Relaxed structures from a DFT study of the aqueous cleavage of the Si-O bond of SiF3-OSi(OH)3 (a cluster model of SiO2) by OH⁻; 4 further explicit waters

They can include metastable forms and fragments. Learned potentials proposed many of the starting structures.

The reactants' complex (3 F, 12 H, 9 O and 2 Si atoms, charge -1, singlet), relaxed in B3LYP-D4 in a continuum of water:
26
pbc="F F F"
O -0.517 -1.896 -1.577
Si -0.42 -1.168 -0.109
O -0.507 -2.399 0.961
O 0.791 -0.158 0.082
O -1.862 -0.304 0.057
Si -2.696 1.002 -0.193
F -4.069 0.676 -0.928
F -3.11 1.741 1.15
F -1.967 2.077 -1.109
O 1.38 1.327 -2.037
O 0.793 -2.029 3.312
O 0.138 2.134 1.334
O 2.597 -0.503 1.969
O -0.453 -0.008 -3.548
H -0.513 -1.287 -2.358
H -0.065 -2.287 1.843
H 1.106 2.229 -1.817
H 1.19 0.788 -1.212
H 1.533 -1.481 2.939
H 1.213 -2.843 3.629
H 0.393 1.294 0.865
H 0.183 2.819 0.652
H 1.937 -0.352 1.225
H 2.74 0.371 2.362
H 0.235 0.556 -3.11
H -0.053 -0.299 -4.381

The products' complex (3 F, 12 H, 9 O and 2 Si atoms, charge -1, singlet), relaxed in B3LYP-D4 in a continuum of water:
26
pbc="F F F"
O 1.928 0.129 0.68
Si 1.851 -1.385 0.044
O 3.359 -2.013 -0.096
O 1.326 -1.334 -1.5
O 0.977 -2.37 1.004
Si -2.002 0.487 -1.49
F -3.132 1.517 -2.083
F -1.76 1.574 -0.169
F -2.298 -0.583 -2.781
O -1.291 -1.364 1.994
O 1.471 2.331 -0.967
O -0.161 1.182 1.996
O -0.43 0.671 -1.998
O -2.487 -0.675 -0.381
H 1.186 0.471 1.247
H 3.818 -2.277 0.715
H 0.666 -0.637 -1.746
H -0.943 -0.499 2.292
H 1.203 3.04 -0.362
H -2.757 -1.507 -0.797
H -0.744 1.452 1.253
H -0.029 1.972 2.542
H 1.793 1.611 -0.38
H 0.117 1.373 -1.569
H -1.778 -1.13 1.167
H 0.115 -2.035 1.385

An intermediate (3 F, 12 H, 9 O and 2 Si atoms, charge -1, singlet), relaxed in B3LYP-D4 in a continuum of water:
26
pbc="F F F"
O -0.502 -0.171 1.544
Si 0.633 -1.134 0.84
O 2.035 -1.154 1.677
O 0.067 -2.663 0.852
O 0.914 -0.613 -0.67
Si 0.588 0.428 -1.899
F 1.345 0.14 -3.319
F 1.895 1.453 -1.457
F -0.731 -0.535 -2.461
O -3.134 -0.699 0.849
O -0.434 1.736 -1.686
O -0.326 2.453 0.998
O -2.004 -2.507 -0.935
O 3.323 1.108 0.864
H -0.412 0.814 1.426
H 2.604 -0.363 1.495
H -2.234 -0.487 1.19
H -3.597 -1.106 1.598
H -1.585 -1.887 -1.566
H -1.362 1.547 -1.892
H 0.547 2.828 1.194
H -0.352 2.365 0.017
H -2.549 -1.923 -0.357
H -0.698 -2.79 0.233
H 2.833 1.287 0.033
H 3.135 1.87 1.433

An intermediate (3 F, 12 H, 9 O and 2 Si atoms, charge -1, singlet), relaxed in B3LYP-D4 in a continuum of water:
26
pbc="F F F"
O -1.22 -0.769 -2.657
Si -0.652 -0.583 -1.12
O -0.687 -2.089 -0.434
O 0.79 0.085 -1.149
O -1.751 0.335 -0.298
Si -2.316 0.901 1.113
F -3.911 1.002 0.629
F -2.712 -0.16 2.285
F -2.265 2.512 1.353
O 2.06 0.61 -3.428
O 0.481 -1.477 2.076
O -0.627 0.909 1.936
O 2.592 -0.987 0.483
O 1.111 2.118 0.451
H -2.116 -1.121 -2.765
H -0.366 -2.121 0.491
H 1.469 0.332 -4.143
H 1.558 0.4 -2.589
H 0.625 -1.928 2.922
H 1.371 -1.378 1.641
H -0.211 0.006 2.095
H 0.067 1.465 1.438
H 2.964 -1.785 0.077
H 1.958 -0.614 -0.2
H 1.018 1.403 -0.258
H 0.77 2.933 0.053

An intermediate (3 F, 12 H, 9 O and 2 Si atoms, charge -1, singlet), relaxed in B3LYP-D4 in a continuum of water:
26
pbc="F F F"
O -1.092 -0.96 -2.38
Si -0.283 -1.566 -1.089
O 1.228 -2.031 -1.579
O -1.162 -2.868 -0.617
O -0.143 -0.502 0.107
Si 1.065 0.275 1.037
F 2.078 1.182 2.058
F 0.632 -0.676 2.412
F 2.306 -0.844 0.671
O -2.029 2.168 -0.274
O -0.363 -3.188 1.997
O -0.257 1.65 -2.274
O 1.461 1.321 -0.305
O -0.338 1.49 1.615
H -0.85 -0.021 -2.562
H 1.914 -1.775 -0.933
H -0.971 -3.124 0.319
H -2.291 3.1 -0.222
H -0.035 -2.281 2.185
H 0.007 2.3 2.022
H 0.058 2.259 -2.958
H 2.128 1.988 -0.094
H -1.06 -3.345 2.652
H 0.473 1.581 -1.587
H -1.484 2.091 -1.097
H -0.991 1.772 0.895

An intermediate (3 F, 12 H, 9 O and 2 Si atoms, charge -1, singlet), relaxed in B3LYP-D4 in a continuum of water:
26
pbc="F F F"
O -1.67 -3.028 0.446
Si -0.692 -1.938 -0.29
O -1.484 -1.591 -1.666
O 0.804 -2.542 -0.489
O -0.492 -0.546 0.59
Si 1.01 -0.065 1.97
F 2.11 0.285 3.192
F -0.296 0.557 2.862
F 0.671 -1.609 2.568
O -2.181 1.371 0.01
O 1.353 1.495 -1.559
O -1.101 0.954 -2.472
O 2.161 -0.805 0.893
O 1.169 1.438 1.115
H -1.313 -3.495 1.216
H -1.338 -0.697 -2.071
H 1.483 -1.966 -0.02
H -1.922 2.227 0.384
H 1.272 1.516 -0.565
H 0.613 2.141 1.477
H -1.263 1.286 -3.367
H -0.166 1.208 -2.232
H 1.753 2.343 -1.803
H 2.595 -0.166 0.31
H -1.934 1.417 -0.944
H -1.142 0.211 0.444

An intermediate (3 F, 12 H, 9 O and 2 Si atoms, charge -1, singlet), relaxed in B3LYP-D4 in a continuum of water:
26
pbc="F F F"
O 2.169 0.996 2.276
Si 0.658 1.366 1.754
O -0.357 1.463 3.044
O 0.906 2.826 1.04
O 0.087 0.246 0.721
Si -1.596 0.197 0.02
F -3.196 0.274 -0.597
F -2.246 0.122 1.646
F -1.625 1.931 0.186
O 1.528 0.424 -2.506
O 0.278 -3.075 -1.019
O 1.822 -1.126 -0.483
O -0.92 0.294 -1.591
O -1.59 -1.564 -0.023
H 2.269 0.241 2.874
H -1.216 1.037 2.841
H 0.142 3.096 0.502
H 1.888 -0.551 -1.326
H -0.504 -2.528 -0.678
H -1.91 -1.939 0.809
H 1.309 -1.978 -0.761
H 1.119 -0.591 0.077
H 0.124 -3.196 -1.969
H 0.569 0.478 -2.204
H 1.9 1.308 -2.366
H -1.608 0.247 -2.268
